Calculated properties

Crystal, Symmetry, Method, Result, lab value
monoclinic Zn₂SnSiN₄, "P2₁, monoclinic", r²SCAN+rVV10, calculated direct band gap 1.86 eV, -
monoclinic Ba₂(C₂O₄)(O₂), "C2/m, monoclinic", r2SCAN meta-GGA, ρ_calc 4.01 g/cm³; formation energy ΔE_cp relative to the most competing phases 540 meV atom⁻¹; cohesive energy 5.55 eV atom⁻¹, "Ba2(C2O4)(O2) (witherite, Pnma): density = 4.275 g/cm³ (given as specific gravity)"
monoclinic KGd₄H₃Br₈, "Pm, monoclinic", r2SCAN meta-GGA, modulus of rigidity (G) 12 GPa; Young's modulus (Y) 29 GPa, -
CaTi5Ag, P21/m, r2SCAN meta-GGA, total magnetic moment per atom 0.00 μB per atom, -
triclinic GaRuNbO₆, "P-1, triclinic", r2SCAN meta-GGA, E_form -2.06 eV atom⁻¹, -
monoclinic TiGe₂O₆, "C2/c, monoclinic", r2SCAN meta-GGA, total magnetic moment per atom 0.00 μB per atom, -
LuTaRu4Sn2, R-3m, r2SCAN meta-GGA, total magnetic moment per atom 0.00 μB per atom, -
monoclinic Co₂IrBi, "P2₁/m, monoclinic", r²SCAN+rVV10, ρ_calc 12.89 g/cm³; formation energy ΔE_cp relative to the most competing phases 285 meV atom⁻¹; cohesive energy 4.77 eV atom⁻¹; DOS at the Fermi level 0.52 per eV per atom, -
alphaII-oxovanadium(V) phosphate, -, HSE06 hybrid DFT, calculated E_gap 3.10 eV, -
CoSi, C2/m, r2SCAN meta-GGA, E_form -0.34 eV atom⁻¹, CoSi (P213): formation enthalpy = -100 kJ/mol (298 K)
BaCeCl5, C2/c, r²SCAN+U, E_form -2.81 eV atom⁻¹, -
cubic CaIn, "Pm-3m, cubic", r2SCAN meta-GGA, ρ_calc 4.55 g/cm³; formation energy ΔE_cp relative to the most competing phases -38 meV atom⁻¹; cohesive energy 2.83 eV atom⁻¹; DOS at the Fermi level 0.42 per eV per atom, -